First-principles data

Formula  Space group  Case  Functional  Remark  Result  observed
trigonal Al$_3$NP$_2$  P3m1  -  PBEsol  without LO-TO splitting  top zone-centre optical mode 666 cm⁻¹  -
Mo2CSi  Imm2  -  PBEsol  -  enthalpy of formation -0.01 eV/atom  -
tetragonal ordered Mg$_{0.5}$Cd$_{0.5}$GeAs$_2$  I$\bar{4}$  -  PET-OMat-S (machine-learned potential)  -  enthalpy of formation -0.17 eV/atom  -
BaNiSn3  I4mm  -1% biaxial strain in the (001) plane  SG4  -  cell volume per atom 24.4 Å^3/atom  -
trigonal ordered Sn$_{0.5}$Ge$_{0.25}$Si$_{0.25}$  P3m1  (11$\bar{2}$0) in-plane biaxial strain of -0.75%  r2SCAN  -  cell length a 4.229 Å; c-axis lattice parameter 7.106 Å; mass per unit volume 5.067 g/cm³; ⟨d$_{NN}$⟩ 2.575 Å; minimum distance from Sn to its nearest neighbors 2.587 Å; maximum first-shell Sn–neighbour separation r$_{max}$ 2.729 Å  -
LaNbO4  P2/c  -  r²SCAN+D3(BJ)  -  one-third of the trace of the high-frequency dielectric tensor 4.558; directionally averaged long-wavelength refractive index 2.135  LaNbO4 (C2/c): refractive index 2.2 (at 589 nm, greatest principal value)
trigonal SeZr$_2$  P$\bar{3}$m1  lattice fixed to that of Zr$_2$S  HSE12s  -  computed E$_{gap}$ 0.00 eV  -
MgGeAs2  I-42d  at 4.5 GPa  PET-OMat-S+D3(BJ) (machine-learned potential)  -  cell volume per atom 22.9 Å^3/atom  -
orthorhombic Si$_2$V$_3$W  Fmm2  -  r²SCAN+SOC  -  computed E$_{gap}$ 0.00 eV  -
triclinic Br$_4$I$_2$InNaSr$_2$  P1  -  HSE06  -  computed E$_{gap}$ 4.10 eV  -
cubic F$_6$MoNaTl$_2$  Fm$\bar{3}$m  (111) in-plane biaxial strain of -1%  r²SCAN+rVV10  -  maximum local spin moment 1.950 μ_B; strain energy 0.695 meV atom⁻¹; average in-plane stress (tensile positive) -0.719 GPa  -
CuAu-type CuInS$_2$  -  (110) in-plane biaxial strain of +3%  HSE06  -  computed E$_g$ (direct) 1.087 eV; strain energy 8.064 meV atom⁻¹; average in-plane stress (tensile positive) 1.954 GPa  unstrained CuInS2 (chalcopyrite, I-42d): band gap 1.43 eV
LaSn2Sb  P4/mmm  -  PBEsol  -  compression modulus 63 GPa  -
orthorhombic NbTa$_4$V$_2$  Cmmm  -  BLYP  doubtful: it includes the strain energy of another functional's geometry  ΔE$_{mix}$ vs. P6/mmm Ta$_4$V$_3$ and P6/mmm Ta$_4$Nb$_3$ 0.292 meV atom⁻¹  -
orthorhombic CaLaPdZn$_2$  Imm2  -  HSE06  -  enthalpy of formation -0.52 eV/atom  -
Ti4MoWC4  Pm  -  SevenNet-l3i5 (machine-learned potential)  -  v$_t$ (polycrystal) 3.671 km/s; Θ$_D$ (elastic) 533.8 K  -